Calculated properties

Q: What does PBEsol on rescaled r2SCAN geometries give for an extra He atom in amorphous Ta36Si14N50 (in one cell, at the most stable site, with nearby atoms N 2.48, N 2.52, N 2.54, N 2.55, N 2.57, N 2.59, Si 2.66, Ta 2.68, Ta 2.77, N 2.80, Ta 2.93, Ta 3.16, Ta 3.18, Ta 3.22 Å away, without zero-point energy) (remark: not checked against measurements; a cell of the glass isn't fully settled; a learned potential made the glass)?
A: The solution energy at the most stable site (per atom, from He gas) is 0.53 eV.

Task: estimate the r2SCAN meta-GGA result for an added oxygen atom in amorphous Ta₄N₅ (one cell, most stable site, distances to neighboring Ta atoms 1.95, 2.15 and 2.36 Å, without ZPE correction) (remark: not checked against measurements; a most stable site has a host atom moved to another place, and a lower one may have been missed; a learned potential made the glass).
Answer: solution energy at the most stable site (per atom, from triplet O2 gas) -4.36 eV

Q: What does RPBE on rescaled r2SCAN geometries give for an added oxygen atom in amorphous Ta₅₀N₃₂O₁₈ (most favorable site in a single supercell, 2.05, 2.12, 2.14 and 2.21 Å from nearby Ta atoms, zero-point energy not included) (remark: not checked against measurements; a most stable site has a host atom moved to another place, and a lower one may have been missed; a learned potential made the glass)?
A: The solution energy at the most stable site (per atom, from triplet O2 gas) is -3.39 eV.

Q: What does PBEsol on rescaled r2SCAN geometries give for an added oxygen atom in amorphous Ru₅₀Ti₅₀ (most favorable site in a single supercell, 1.92, 1.98, 2.06 and 2.09 Å from nearby Ti atoms, zero-point energy not included) (remark: not checked against measurements; a learned potential made the glass)?
A: The solution energy at the most stable site (per atom, from triplet O2 gas) is -4.04 eV.